At the LAK on r2SCAN geometries level, an O atom (bonded to 1 In, 1 Ga and 2 Zn; 3.36 Å from the defect) at interstitial H (charge +1; as a hydroxyl; nearest metals Ga at 2.3 Å, Ga at 2.7 Å, In at 2.8 Å, Zn at 2.9 Å and In at 3.0 Å) in amorphous InGaZnO₄ generated with a cooling rate of 3 K/ps (remark: such values missed their lab check; a learned potential made the glass; includes a lasting rearrangement of the glass) shows a ¹⁷O C_Q of -2.51 MHz. At the r2SCAN+rVV10 level, rutile-phase TiO₂ ((100) film at -3% biaxial strain, space group Pnnm, the ideal rutile cell's axes) (remark: not checked against measurements) shows an a-axis lattice constant of 4.750 angstrom, a length of lattice vector b of 4.446 angstrom, a lattice parameter c of 2.862 angstrom and a unit-cell volume per formula unit (V/Z) of 30.22 Å^3.